{"formula": "GeNiS3", "sg": "C2/m", "xc": "r²SCAN+rVV10", "d_NN(Ni–S) [Å]": 2.20, "d_NN(Ge–S) [Å]": 2.21}
{"formula": "Ba2PtF6", "sg": "Cmce", "xc": "DFT (r2SCAN)", "d_NN(Pt–F) [Å]": 1.98, "d_NN(Ba–F) [Å]": 2.65}
{"formula": "AlAu4Cu2", "sg": "I4/mmm", "xc": "DFT (r2SCAN)", "d_NN(Au–Al) [Å]": 2.67, "d_NN(Cu–Au) [Å]": 2.67}
{"formula": "Ir3Si7", "sg": "Im-3m", "xc": "DFT (r2SCAN)", "shortest Si–Si bond length [Å]": 2.37, "d_NN(Ir–Si) [Å]": 2.46}
{"formula": "Co3Ti2", "sg": "I4/mmm", "xc": "DFT (r2SCAN)", "shortest Co–Co bond length [Å]": 2.52, "d_NN(Ti–Co) [Å]": 2.55}
{"formula": "AlCl3", "sg": "R-3", "xc": "r²SCAN+rVV10", "d_NN(Al–Cl) [Å]": 2.32}
{"formula": "Sc2Rh5B4", "sg": "Fmmm", "xc": "DFT (r2SCAN)", "d_NN(Rh–B) [Å]": 2.07, "d_NN(Sc–B) [Å]": 2.88}
{"formula": "TaTi5", "sg": "Cm", "xc": "DFT (r2SCAN)", "shortest Ti–Ti bond length [Å]": 2.70, "d_NN(Ti–Ta) [Å]": 2.73}
{"formula": "Al6Ga12Sn", "sg": "R-3m", "xc": "DFT (r2SCAN)", "shortest Ga–Ga bond length [Å]": 2.68, "d_NN(Ga–Al) [Å]": 2.70, "d_NN(Ga–Sn) [Å]": 2.82}
{"formula": "AlRh2Y2", "sg": "C2/c", "xc": "DFT (r2SCAN)", "d_NN(Rh–Al) [Å]": 2.51, "d_NN(Y–Rh) [Å]": 2.89}
{"formula": "LiNpICl4", "sg": "C2/m", "xc": "r²SCAN+U", "d_NN(Li–Cl) [Å]": 2.38, "d_NN(Np–Cl) [Å]": 2.57, "d_NN(Np–I) [Å]": 3.09}
{"formula": "AsNi9Sb2", "sg": "P4/mmm", "xc": "DFT (r2SCAN)", "d_NN(Ni–As) [Å]": 2.50, "shortest Ni–Ni bond length [Å]": 2.50, "d_NN(Ni–Sb) [Å]": 2.59}
{"formula": "BrMnTh", "sg": "P-3m1", "xc": "r²SCAN+rVV10", "shortest Mn–Mn bond length [Å]": 2.43, "d_NN(Mn–Th) [Å]": 3.04, "d_NN(Th–Br) [Å]": 3.13}
{"formula": "Mn4Sc2Si5", "sg": "Ibam", "xc": "DFT (r2SCAN)", "shortest Si–Si bond length [Å]": 2.39, "d_NN(Mn–Si) [Å]": 2.42, "d_NN(Sc–Si) [Å]": 2.64}
{"formula": "In2IrZr", "sg": "Cmcm", "xc": "DFT (r2SCAN)", "d_NN(Zr–Ir) [Å]": 2.67, "d_NN(Ir–In) [Å]": 2.78}
{"formula": "Bi5LaY4", "sg": "Immm", "xc": "r²SCAN+rVV10", "d_NN(Y–Bi) [Å]": 3.14, "d_NN(La–Bi) [Å]": 3.18}
{"formula": "AgCa2Ge2Si", "sg": "Fmmm", "xc": "DFT (r2SCAN)", "d_NN(Ge–Si) [Å]": 2.38, "d_NN(Ag–Si) [Å]": 2.43, "d_NN(Ca–Si) [Å]": 3.21, "d_NN(Ca–Ag) [Å]": 3.24}
{"formula": "CdLa2O6Pt", "sg": "P2_1/c", "xc": "DFT (r2SCAN)", "d_NN(Pt–O) [Å]": 2.03, "d_NN(Cd–O) [Å]": 2.25, "d_NN(La–O) [Å]": 2.39}
{"formula": "Tl2Ag2ZrS4", "sg": "C2/m", "xc": "DFT (r2SCAN)", "d_NN(Ag–S) [Å]": 2.48, "d_NN(Zr–S) [Å]": 2.63, "d_NN(Tl–S) [Å]": 3.20}
{"formula": "Au3BaCu2", "sg": "P6/mmm", "xc": "DFT (r2SCAN)", "d_NN(Cu–Au) [Å]": 2.64, "d_NN(Ba–Cu) [Å]": 3.37}
{"formula": "C3LuNa3O9", "sg": "Ama2", "xc": "DFT (r2SCAN)", "d_NN(C–O) [Å]": 1.27, "d_NN(Na–O) [Å]": 2.27, "d_NN(Lu–O) [Å]": 2.33}
{"formula": "F12In2OZr3", "sg": "R-3m", "xc": "DFT (r2SCAN)", "d_NN(Zr–F) [Å]": 2.01, "d_NN(Zr–O) [Å]": 2.07, "d_NN(In–F) [Å]": 2.63}
{"formula": "VO(SO4)·H2O", "sg": "P2_12_12_1", "xc": "r²SCAN+U", "d_NN(H–O) [Å]": 0.98, "d_NN(S–O) [Å]": 1.46, "d_NN(V–O) [Å]": 1.64}
{"formula": "Ag2Cl6MgPb", "sg": "R3", "xc": "r²SCAN+rVV10", "d_NN(Mg–Cl) [Å]": 2.50, "d_NN(Ag–Cl) [Å]": 2.64, "d_NN(Pb–Cl) [Å]": 2.83}